formula	space group	system	theory	remark	result	observed
strontium zirconium niobium oxide Sr2ZrNbO6	P4/mmm, no. 123	in the Sr2ZrMnO6 lattice	PBE	-	mean nearest-neighbour distance 2.162 Å; average distance from the Nb site to its 6 nearest neighbors 2.001 Å	-
MoSSe	P-6m2, no. 187	(0001) biaxial strain, ε∥ = +3%, ε⊥ = 0	vdW-DF-C09	-	ΔE vs. the undeformed cell 25.24 meV per atom; avg. in-plane stress (+ = tension) 6.757 GPa	-
Ti6InPb intermetallic	P-6m2, no. 187	under biaxial strain of -3% in the (11-20) plane	LDA	-	unit-cell parameter a 5.750 Å; lattice parameter c 4.552 Å; ρ 7.451 g/cm^3; mean nearest-neighbour distance 2.695 Å; d_min(In–first shell) 2.824 Å; longest In bond length in the first coordination shell 3.103 Å	-
beta-Ge3N4	P63/m	-	PBEsol	doubtful	hole effective mass mh* harmonically averaged over directions 5.830 m_e	-
CaCu5-type LaCo5	P6/mmm, no. 191	under biaxial strain of +1% in the (0001) plane	PBE	-	strain perpendicular to the (0001) plane -1.017 %	-
TaPtGe	P4/nmm	-	PBE	-	atomic volume 17.4 Å^3/atom	-
LiHF2	R-3m, no. 166	-	PBEsol	-	computed electronic band gap 8.12 eV	-
indium gold oxide InAu3O2	Pmma, no. 51	-	PBE	doubtful: the average over energy may be far from the value at the Fermi level itself, and can even change the other way	near-Fermi-level density of states (DOS, window half-width ≈ 0.4 eV) 0.183 states/eV per atom	-
Fe5CoNi4	C2/m	-	EAM (force field)	-	bulk modulus K 139 GPa	-
AlBNP	P-6m2, no. 187	under biaxial strain of +1% in the (0001) plane	PET-OMat-S+D3(BJ) (machine-learned potential)	-	atomic volume 14.4 Å^3/atom	-
Nb3CN2	C2/m, no. 12	-	PBEsol	-	d_min(C–first shell) 2.180 Å; longest C bond length in the first coordination shell 2.204 Å	-
Si	Pm-3m, no. 221	starting from the Pm-3m structure	rev-vdW-DF2	-	unit-cell parameter a 2.541 Å; ρ 2.842 g/cm^3; mean nearest-neighbour distance 2.541 Å; d_min(Si–any atom) 2.541 Å	Si (Fd-3m): density = 2.3 g/cm³ (298 K, rounded value)